DFT results

compound; case; theory; remark; electromechanical coupling kt² [%]
Ca and Zr co-doped wurtzite GaN (16.7% and 16.7% of cation sites, respectively); (0001) epitaxial film, 0% biaxial strain, alloy modeled by one Ga32Ca8Zr8N48 SQS; DFT (PBEsol); not checked against measurements; 7.4